Computed values

Calculations on Ir₂SnSb in Pmmn with r²SCAN yield a magnetic moment of 0.00 μB per atom.
With r²SCAN, we obtain for BaIn2O4 in Pnma a magnetic moment of 0.00 μB per atom.
Calculations on MgPt₂Sn₃ in Pn3̄m with r²SCAN yield a magnetic moment of 0.00 μB per atom.
With r²SCAN, we obtain for CaYSiO3N in Pnma a magnetic moment of 0.00 μB per atom.
With r²SCAN, we obtain for Hf₄Ti₃In₂PbB₆N₂ in P3m1 a magnetic moment of 0.00 μB per atom.
With r²SCAN, we obtain for Ti18Mo6N23 in Pmmm a magnetic moment of 0.00 μB per atom.
With r²SCAN, we obtain for MgCuZn in Imma a magnetic moment of 0.00 μB per atom.
With r²SCAN, we obtain for La₂Te₂O₇ in Fd3̄m a magnetic moment of 0.00 μB per atom.
With HSE, we obtain for MgSnP₂ in I4̄2d a magnetic moment of 0.00 μB per atom.
Calculations on Y4ThN5 in C2/m with r²SCAN yield a magnetic moment of 0.00 μB per atom.
Calculations on PtTl in P6₃/mmc with r²SCAN yield a magnetic moment of 0.00 μB per atom.
Calculations on LiAlTe2 in I-42d with HSE06+D3 yield a magnetic moment of 0.00 μB per atom.
Calculations on Ta₈Nb₈InSe₆S in P4mm with r²SCAN+rVV10 yield a magnetic moment of 0.00 μB per atom.
With r²SCAN, we obtain for TaNb₄Bi in Pmmn a magnetic moment of 0.00 μB per atom.
With r²SCAN+rVV10, we obtain for InGa₃Sb₁₇ in P3m1 a magnetic moment of 0.00 μB per atom.
Calculations on In2SeS2 in R-3m with r²SCAN+rVV10 yield a magnetic moment of 0.00 μB per atom.
Calculations on W18ReS35 in P3m1 with r²SCAN+rVV10 yield a magnetic moment of 0.00 μB per atom.
Calculations on Mn4InAl5 in P4/nmm with r²SCAN yield a magnetic moment of 0.00 μB per atom.
With HSEsol, we obtain for KTeOF₃ in Pm a magnetic moment of 0.00 μB per atom.
Calculations on AlSbO₄ in I4₁md with r²SCAN yield a magnetic moment of 0.00 μB per atom.
With r²SCAN, we obtain for Li₄CaMg₂Si₂N₆ in C2/m a magnetic moment of 0.00 μB per atom.
With GGA-PBEsol, we obtain for Sc5Ir3 in P63/mcm a magnetic moment of 0.00 μB per atom.
Calculations on tetragonal TlInSe₂ with r²SCAN yield a magnetic moment of 0.00 μB per atom.
Calculations on Si6O5(PO4)5 in P1 with r²SCAN (remark: the magnetic order is undecided) yield a magnetic moment of 0.03 μB per atom.
With r²SCAN, we obtain for L21 YPd₂Sn a magnetic moment of 0.00 μB per atom.
Calculations on Sc₂Pd₆B in R3̄m with r²SCAN yield a magnetic moment of 0.00 μB per atom.
Calculations on LiCuZnTe₂ in P4̄m2 with HSE yield a magnetic moment of 0.00 μB per atom.
With HSE, we obtain for Cu2BeSiSe2S2 in Pc a magnetic moment of 0.00 μB per atom.
Calculations on Sr₂Pt(OH)₂S₂ in C2/m with r²SCAN yield a magnetic moment of 0.00 μB per atom.
With r²SCAN, we obtain for LiB2 in P6/mmm a magnetic moment of 0.00 μB per atom.
With r²SCAN, we obtain for byströmite (MgSb₂O₆) a magnetic moment of 0.00 μB per atom.
With r²SCAN, we obtain for TaZn₂Al in P4/mmm a magnetic moment of 0.00 μB per atom.